At the r2SCAN+rVV10 level, a C atom (bonded to O and 2 C, and to Pt of the surface; C-O 1.36 Å, C-C 1.49 to 1.53 Å, C-surface Pt 2.11 Å) of intact adsorbed hexafluoroacetylacetone (enol) on uncovered (111) face of platinum (coverage 0.94 per nm²) shows a vertical position with respect to the top non-H surface atom prior to adsorption of 2.0 Å.
At the r2SCAN+rVV10 level, an F atom (bonded to Ga of the surface; F-surface Ga 1.77 Å) of reacted NF3 (split into FN (on As and Ga) and 2 × F (on Ga)) on bare GaAs(110) (coverage 0.74 per nm²) (remark: other products may be lower) shows a vertical position with respect to the top non-H surface atom prior to adsorption of 1.0 Å.
At the r2SCAN+rVV10 level, a Cl atom (bonded to Ta; Cl-Ta 2.33 Å; one of 3 alike) of intact adsorbed TaCl5 on unpassivated germanium (100) in the p(2×2) tilted-dimer structure (coverage 0.78 per nm²) shows a vertical position with respect to the top non-H surface atom prior to adsorption of 2.1 Å.
According to r2SCAN+rVV10, a C atom (bonded to N and 3 C; C-N 1.47 Å, C-C 1.53 Å) of intact adsorbed SiH2(NHtBu)2 on amorphous InGaZnO4 with 6.9 OH per nm² (coverage 0.43 per nm²) (remark: one small patch, and a learned potential made the glass; the surface is metastable, as it has a lower form; a bond of the surface opens) has a vertical position with respect to the top non-H surface atom prior to adsorption of 3.3 Å.
At the r2SCAN+rVV10 level, an N atom (bonded to 2 C and Ta; N-C 1.45 Å, N-Ta 1.94 Å; one of 2 alike) of intact adsorbed Ta(NMe2)5 on bare NiSi (010) substrate (Pnma axes, b < a, c) (coverage 0.44 per nm²) (remark: the thin slab distorts; the surface is metastable, as it has a lower form; at best metastable, as a reacted form is lower) shows a vertical position with respect to the top non-H surface atom prior to adsorption of 4.1 Å.